Calculated properties

1. BaPtGaSn$_{2}$ (space group Imm2): MACE-MPA-0 (machine-learned potential) isotropic shear modulus μ (Hill approximation) 23.13 GPa, E$_{Hill}$ 60.69 GPa, ν (Hill average) 0.312, longitudinal sound speed in the polycrystalline material 3.227 km/s, transverse acoustic velocity v$_{T}$ in polycrystalline form 1.688 km/s, θ$_{D}$ from elastic constants 189.4 K
2. Sn$_{2}$In$_{2}$Te$_{5}$ (space group Cm): OFR2 (remark: doubtful: it includes the strain energy of another functional's geometry) ΔE$_{f}$ -0.27 eV/atom
3. Ti$_{5}$Ru (space group Cmmm): GGA-PBEsol N(E) within ~0.2 eV of E$_{F}$ 1.274 states/eV per atom, isotropic shear modulus μ (Hill approximation) 61.04 GPa, E$_{Hill}$ 160.0 GPa, ν (Hill average) 0.310, longitudinal sound speed in the polycrystalline material 6.092 km/s, transverse acoustic velocity v$_{T}$ in polycrystalline form 3.195 km/s
4. Mg$_{2}$GeSe$_{4}$ (space group Fd-3m), at 4.5 GPa: PET-MAD-S 1.6 (machine-learned potential) (remark: without LO-TO splitting) highest Γ-point phonon frequency 351 1/cm
5. MoCu (space group P21/m): r²SCAN ρ(300 K) 12.3 uOhm cm
6. ordered BaIn$_{0.5}$Al$_{1.5}$ (space group Cm): GGA-PBEsol (remark: doubtful) ρ(300 K) 36.1 uOhm cm
7. SrGeNb$_{2}$O$_{8}$ (space group C2/m): SOGGA11-X computed energy gap 7.79 eV
8. Zn3NCl2I (space group Pm): MACE-MPA-0+D3(BJ) (machine-learned potential) ΔE$_{f}$ -0.72 eV/atom
9. Zr$_{2}$C (space group Fd-3m), on the lattice of Ti2C: r2SCAN+SOC N(E) within ~0.4 eV of E$_{F}$ 0.524 states/eV per atom
10. B20 RuSi, -3% biaxial strain in the (111) plane: GAM minimum optical phonon frequency ω$_{min}$ at the Γ point (imaginary modes negative) 186.4 1/cm
11. Sc$_{2}$Se$_{3}$ (space group Immm): DFT-LDA minimum optical phonon frequency ω$_{min}$ at the Γ point (imaginary modes negative) 71.71 1/cm
12. ZrSn$_{2}$N$_{4}$ (space group R3m): GGA-PBEsol CBM effective mass 0.17 mₑ